Within SevenNet-l3i5 (machine-learned potential), rhombohedral Zr$_2$Co$_3$Ni in R$\bar{3}$m is found to have a frequency of the lowest Γ-point optical mode (negative values denote imaginary frequencies) of 107.9 1/cm.
Within r²SCAN, cubic RuPtRhAl in F$\bar{4}$3m is found to have a frequency of the lowest Γ-point optical mode (negative values denote imaginary frequencies) of 72.48 1/cm.
cubic CsNa$_2$P in Fm$\bar{3}$m was studied in LDA, where its frequency of the lowest Γ-point optical mode (negative values denote imaginary frequencies) equals 87.33 1/cm.
tetragonal TaNiGa$_2$ in P4/mmm was studied in PET-OMat-S (machine-learned potential), where its frequency of the lowest Γ-point optical mode (negative values denote imaginary frequencies) equals 73.12 1/cm.
Within MACE-MPA-0 (machine-learned potential), HfHgGa2 in P4/mmm is found to have a frequency of the lowest Γ-point optical mode (negative values denote imaginary frequencies) of 79.19 1/cm.
cubic BaLaPt$_4$ in F$\bar{4}$3m was studied in r²SCAN, where its frequency of the lowest Γ-point optical mode (negative values denote imaginary frequencies) equals 68.16 1/cm.
tetragonal UCoGa$_5$ in P4/mmm was studied in HSE, where its frequency of the lowest Γ-point optical mode (negative values denote imaginary frequencies) equals 107.9 1/cm.
Within r2SCAN+D3(BJ), orthorhombic CO$_2$ in Pnma (at 2 GPa) is found to have a frequency of the lowest Γ-point optical mode (negative values denote imaginary frequencies) of 58.03 1/cm.
hexagonal Sc$_3$SnO$_2$ in P6$_3$/mmc was studied in GGA-PBEsol, where its frequency of the lowest Γ-point optical mode (negative values denote imaginary frequencies) equals 56.13 1/cm.
trigonal Ag$_3$CuAl$_6$ in P3m1 was studied in MACE-MPA-0 (machine-learned potential), where its frequency of the lowest Γ-point optical mode (negative values denote imaginary frequencies) equals 38.97 1/cm.
monoclinic Ag$_4$Sn in C2/m was studied in GGA-PBEsol, where its frequency of the lowest Γ-point optical mode (negative values denote imaginary frequencies) equals 80.22 1/cm.
Within PET-OMat-S (machine-learned potential), triclinic Cu$_4$ZnSn in P$\bar{1}$ is found to have a frequency of the lowest Γ-point optical mode (negative values denote imaginary frequencies) of 83.15 1/cm.
Within MACE-MPA-0 (machine-learned potential), Ba2PtPdGe4 in Amm2 is found to have a frequency of the lowest Γ-point optical mode (negative values denote imaginary frequencies) of 23.96 1/cm.
cubic Laves phase LaAl$_2$ in Fd$\bar{3}$m was studied in GGA-PBEsol, where its frequency of the lowest Γ-point optical mode (negative values denote imaginary frequencies) equals 105.8 1/cm.
Within PET-OMAD-S (machine-learned potential), monoclinic ordered ZrV$_2$MoSi$_{1.5}$Ge$_{0.5}$ in C2 is found to have a frequency of the lowest Γ-point optical mode (negative values denote imaginary frequencies) of 116.2 1/cm.
tetragonal SrZn$_2$InGe in I4mm was studied in PET-OMAD-S (machine-learned potential), where its frequency of the lowest Γ-point optical mode (negative values denote imaginary frequencies) equals 32.08 1/cm.
Within GGA-PBEsol, RbLiSe in P4/nmm (-1.2% uniaxial strain along [100]) is found to have a frequency of the lowest Γ-point optical mode (negative values denote imaginary frequencies) of 68.37 1/cm, a mean high-frequency relative permittivity of 4.220 and a long-wavelength refractive index n$_∞$ averaged over polarisation directions of 2.054.
orthorhombic Ag$_7$Ga in Pmmm was studied in GFN1-xTB (tight binding), where its frequency of the lowest Γ-point optical mode (negative values denote imaginary frequencies) equals 24.54 1/cm.
Within Stillinger-Weber (force field), trigonal ordered Cd$_{0.5}$Hg$_{0.5}$S$_{0.5}$Se$_{0.5}$ in P3m1 (-2.4% biaxial strain in the (0001) plane) is found to have a frequency of the lowest Γ-point optical mode (negative values denote imaginary frequencies) of 67.91 1/cm.
Within PET-OMat-S (machine-learned potential), orthorhombic HfV$_4$Mo in Cmmm is found to have a frequency of the lowest Γ-point optical mode (negative values denote imaginary frequencies) of 110.2 1/cm.
tetragonal HfZrCoSi$_2$ in I$\bar{4}$m2 was studied in GGA-PBEsol, where its frequency of the lowest Γ-point optical mode (negative values denote imaginary frequencies) equals 76.41 1/cm.
monoclinic Ta$_2$IrAl$_5$ in C2/m was studied in GGA-PBEsol, where its frequency of the lowest Γ-point optical mode (negative values denote imaginary frequencies) equals -28.62 1/cm.
Within PET-OMat-S (machine-learned potential), rhombohedral NbB$_3$ in R$\bar{3}$m is found to have a frequency of the lowest Γ-point optical mode (negative values denote imaginary frequencies) of 136.7 1/cm.
Within MACE-MPA-0+D3(BJ) (machine-learned potential), trigonal LaSiTe$_3$ in P$\bar{3}$1m is found to have a frequency of the lowest Γ-point optical mode (negative values denote imaginary frequencies) of -29.15 1/cm.